Formula & Space group & Method & Result \\
\hline
Mg6TeSe5 & C2/m, No. 12 & PET-OMat-S (machine-learned potential) & lowest optical phonon at the zone centre (negative if imaginary) 63.71 cm⁻¹ \\
GaCs2H4F & P4/mmm, No. 123 & DFT-r2SCAN & formation energy -0.76 eV per atom \\